DFT results

compound, symmetry, experiment, theory, E_form [eV/atom]
Y2BiSe4, Imma, -, r²SCAN, -1.53
C2CaHf3N2, R-3m, -, r²SCAN, -1.44
CdZn2WN4, Pmn21, -, r²SCAN, -0.32
CaZnTaN3, Cc, -, HSE, -0.93
AlSb, F-43m, "formation enthalpy = -50.2 kJ/mol (cubic, 298 K)", r²SCAN+rVV10, -0.24
YFe2B2, I4/mmm, -, r²SCAN, -0.34
Sn3O4, P21/c, -, r²SCAN+rVV10, -1.65
A15 Ta, -, -, r²SCAN, 0.02
Mg4SSe3, R3m, -, r²SCAN+rVV10, -1.51
Se5S, P2/c, -, r²SCAN, 0.03
AlCrTiV, F-43m, -, r²SCAN, -0.34
Bi8Ni5Th6, I-4, -, r²SCAN, -0.73